Simulation summary

RPBE run on GeSnSi4N8 [P1] finished: calculated widest gap near the Fermi level = 2.846 eV, calculated gap between filled and empty levels = 2.846 eV
HSE06@PBE run on B3NP2 [Imm2], neutral interstitial O, 30-atom cell finished: calculated widest gap near the Fermi level = 1.456 eV, calculated gap between filled and empty levels = 1.456 eV